Calculated properties

HSE run on Sb migration along the Si⁰–Si²⁺–O path at the Si(001)/SiO₂ interface (model B, entry 62, Si–Si bond length 2.35 Å, Si–O–Si bond angle 160°) finished: E_f (relative to the atom in c-Si) = 3.31 eV
HSE06 (VASP, on a learned potential's structure, mesh: 2) run on Si hopping along Si³⁺-O-Si⁴⁺ at a Si(110)/SiO2 interface, model D (across 7: Si-O-Si 127°) at -3.0% strain finished: E_f (relative to the atom in c-Si) = 4.90 eV
PET-MAD (a learned potential) run on Si(001)/SiO₂ interface (model B) with P jumping along Si³⁺-O-Si³⁺ bridge no. 6 (Si-O-Si = 137°) finished: E_f (relative to the atom in c-Si) = 4.55 eV
HSE06 (VASP, on a learned potential's structure, spin orbit: False) run on Ge migration along the O-Si⁴⁺-O path at the Si(110)/SiO₂ interface under +4.0% strain (model D, around site 8, Si-O-Si angles 127° and 136°) finished: E_f (relative to the atom in c-Si) = 4.51 eV
HSE06 (VASP, on relaxed structures, arrangements: 3) run on arsenic diffusion step along Si(2+)-O-Si(4+) at a rough SiO₂-on-Si(001) interface (across 15, Si-O-Si angle 142 degrees) finished: E_f (relative to the atom in c-Si) = 1.67 eV
HSE06 (VASP, on relaxed structures, hybrid on mesh: True) run on C migration along the Si⁰-Si³⁺-O path at the Si(110)/SiO₂ interface (model G, entry 17, Si-Si bond length 2.33 Å, Si-O-Si angle 136°) finished: E_f (relative to the atom in c-Si) = 0.65 eV
HSE run on B hopping along Si⁰-Si²⁺-O at a thick rough Si(001)/SiO2 interface, model C (entry 34: Si-Si 2.36 Å, Si-O-Si 138°) finished: E_f (relative to the atom in c-Si) = 2.68 eV, total-energy change for the migration step = -1.41 eV, activation energy for migration = 1.47 eV
HSE06 (CP2K, on a learned potential's structure, auxiliary basis: admm-tz2p) run on O hopping along Si²⁺-Si³⁺-O at a Si(001)/SiO2 interface, model B (entry 16: Si-Si 2.32 Å, Si-O-Si 138°) finished: E_f (relative to the atom in c-Si) = -1.95 eV